Computed values

* TlTaF6 (#166): hybrid DFT (HSE06) formation energy from the elements -3.11 eV per atom